Simulation summary

A scandium-on-zinc substitution (ScZn) in ZnInGaO4 (R3m) was studied in r²SCAN, where its Sc–O nearest-neighbour bond length for charge +1 equals 2.01 angstrom and its distance of the Sc atom from the lattice site, charge +1 equals 0.07 angstrom. Within HSE06, a scandium-on-lanthanum substitution (ScLa) in hexagonal La2O3 is found to have a Sc–O nearest-neighbour bond length for charge +2 of 1.99 angstrom, a distance of the Sc atom from the lattice site, charge +2 of 0.43 angstrom, a Sc–O nearest-neighbour bond length for charge 0 of 2.01 angstrom, a distance of the Sc atom from the lattice site, charge 0 of 0.50 angstrom, a Sc–O nearest-neighbour bond length for charge -1 of 2.00 angstrom and a distance of the Sc atom from the lattice site, charge -1 of 0.48 angstrom. Within HSE06, a scandium-on-tin substitution (ScSn) in α-SnO (P4/nmm) is found to have a Sc–O nearest-neighbour bond length for charge +1 of 2.03 angstrom and a distance of the Sc atom from the lattice site, charge +1 of 0.31 angstrom. Within HSE06, a scandium-on-hafnium substitution (ScHf) in ordered Hf0.5Zr0.5O2 (Cmmm) is found to have a Sc–O nearest-neighbour bond length for charge +1 of 1.98 angstrom, a distance of the Sc atom from the lattice site, charge +1 of 0.30 angstrom, a Sc–O nearest-neighbour bond length for charge -1 of 2.11 angstrom and a distance of the Sc atom from the lattice site, charge -1 of 0.00 angstrom.